First-principles data

* ZrNb3C (Pnma): r²SCAN density 7.84 g/cm³, energy above competing phases 264 meV/atom, cohesive energy 6.67 eV/atom, states at Fermi level 0.61 per eV per atom
* calcium hydride iodide (P4/nmm, #129): r2SCAN+rVV10 density 3.96 g/cm³, energy above competing phases -31 meV/atom, cohesive energy 3.30 eV/atom [observed: density = 3.76 g/cm³ (PbFCl type)]